Computed values

With rVV10, we obtain for Cl replacing S (site 7 of 8) in titanium tin sulfide (TiSn3S8) (P3m1) (1 in every 24 substituted) (remark: doubtful: the moment doesn't fit the electron count, so bands are partly filled on this k-mesh) a calculated HOMO-LUMO gap of 0.000 eV. With HSE06, we obtain for a neutral As monovacancy (site 2 of 4) in In6NPAs4 (Pm) (24-atom supercell) a calculated HOMO-LUMO gap of 0.000 eV. With DSH, we obtain for Ge substituting for B (site 2 of 2) in Ca4LuB3O10 (Cm) (1 in 6) a calculated HOMO-LUMO gap of 3.599 eV, a M_tot per cell of 1 Bohr magnetons and a largest on-site spin moment of 0.131 Bohr magnetons. Calculations on yttrium vanadium nitride (YVN2) (P6_3/mmc) with r2SCAN yield a calculated HOMO-LUMO gap of 0.048 eV. With PBEsol, we obtain for neutral interstitial W in manganese tungsten oxide (MnWO4) (Cmcm) (36-atom supercell) (remark: not the ground state) a calculated HOMO-LUMO gap of 0.187 eV and a calculated largest Eg near the Fermi energy of 0.444 eV. With r2SCAN, we obtain for Au replacing Mo in layered hexagonal MgMoN2 (1 in every 8 substituted) a calculated HOMO-LUMO gap of 0.000 eV. With HSE06, we obtain for Ni replacing Zn in chalcopyrite-type ZnSiP2 (1 in every 8 substituted) a calculated HOMO-LUMO gap of 0.000 eV, a M_tot per cell of 2 Bohr magnetons and a largest on-site spin moment of 1.113 Bohr magnetons. Calculations on Pd substituting for Cd in CdAs2 (I4122) (1 in 16) with PBEsol yield a calculated HOMO-LUMO gap of 0.075 eV. Calculations on TiMo2Se2Te4 (P3m1) with M06-SX yield a calculated HOMO-LUMO gap of 0.031 eV. With DD-RSH-CAM, we obtain for P replacing Se (site 4 of 6) in ZrSn4S4Se6 (P3m1) (1 in every 18 substituted) a calculated HOMO-LUMO gap of 0.000 eV. With PBEsol, we obtain for indium aluminum gallium antimonide (InAlGa6Sb8) (Fmm2) (two widely spaced dopants) a calculated HOMO-LUMO gap of 0.072 eV. With PBEsol, we obtain for inverse perovskite Ca3SnO a calculated HOMO-LUMO gap of 0.000 eV. With PBEsol, we obtain for a neutral Ge-on-Sn antisite (next to 3 Ge and 1 Sn) in Sn3Ge2Si2 (P1) (28-atom cell) a calculated HOMO-LUMO gap of 0.000 eV. With HSE06, we obtain for P replacing O (next to 4 Zn) in ordered Mg0.125Zn0.875O (I-42m) (1 in every 16 substituted) a calculated HOMO-LUMO gap of 0.000 eV. With HSE06, we obtain for Ir substituting for Si in reidite (ZrSiO4) (I41/a) (25% Ir) a calculated HOMO-LUMO gap of 1.756 eV, a M_tot per cell of 1 Bohr magnetons and a largest on-site spin moment of 0.696 Bohr magnetons. Calculations on indium copper gallium oxide (InCu3Ga4O8) (Pmm2) with r2SCAN+rVV10 yield a calculated HOMO-LUMO gap of 0.000 eV.